Calculated properties

Formula; Space group; Case; Functional; Result
AuAg2Se2; C2/m; on the lattice of AuAg2S2; PBEsol; "⟨d_NN⟩ 2.535 Å; avg. NN distance at the Se site (4 neighbors) 2.569 Å"
hexagonal Sc2TiO; No. 194; at the lattice parameters of Sc2ZrO; r²SCAN; "⟨d_NN⟩ 2.521 Å; avg. NN distance at the Ti site (12 neighbors) 3.180 Å"
orthorhombic Sr2Ga2Bi; No. 65; at the lattice parameters of Sr2Sn2Bi; r²SCAN; "⟨d_NN⟩ 3.123 Å; avg. NN distance at the Ga site (9 neighbors) 3.314 Å"
orthorhombic YInPb2O7; No. 74; at the lattice parameters of YInRu2O7; r²SCAN; "⟨d_NN⟩ 2.089 Å; avg. NN distance at the Pb site (6 neighbors) 2.065 Å"
trigonal PbBiPO6; No. 149; at the lattice parameters of BaBiPO6; r²SCAN; "⟨d_NN⟩ 1.887 Å; avg. NN distance at the Pb site (6 neighbors) 2.675 Å"
monoclinic NiPd2CuSn4; No. 12; +2.4% [001] uniaxial strain, lateral dimensions fixed; r²SCAN; "⟨d_NN⟩ 2.619 Å; minimum first-shell distance around Pd 2.612 Å; longest center-to-vertex distance in the Pd coordination polyhedron 2.779 Å"
tetragonal SrPdPb3; No. 107; at the lattice parameters of SrPdSn3; r²SCAN; "⟨d_NN⟩ 2.811 Å; average Pb-site bond length (first coordination sphere) 2.659 Å"
tetragonal MgHg2ZnTe4; No. 82; at the lattice parameters of CdHg2ZnTe4; PBEsol; "⟨d_NN⟩ 2.706 Å; avg. NN distance at the Mg site (4 neighbors) 2.788 Å"
trigonal Hf2TiS4Se2; No. 164; at the lattice parameters of Hf2SnS4Se2; r²SCAN+D3(BJ); "⟨d_NN⟩ 2.562 Å; avg. NN distance at the Ti site (6 neighbors) 2.584 Å"
orthorhombic barium dititanate; No. 62; (100) biaxial strain, ε_∥ = +1.5%, ε_⊥ = 0; r²SCAN; "⟨d_NN⟩ 1.948 Å; minimum first-shell distance around O 1.748 Å; longest center-to-vertex distance in the O coordination polyhedron 2.033 Å"
orthoenstatite magnesium metasilicate; -; applied [010]–[001] shear of +3%; PBEsol; "⟨d_NN⟩ 1.698 Å; minimum first-shell distance around Si 1.594 Å; longest center-to-vertex distance in the Si coordination polyhedron 1.691 Å"
monoclinic zirconium dioxide; No. 14; applied [100]–[010] shear of +4.5%; HSE06; "⟨d_NN⟩ 2.077 Å; minimum first-shell distance around Zr 2.016 Å; longest center-to-vertex distance in the Zr coordination polyhedron 2.304 Å"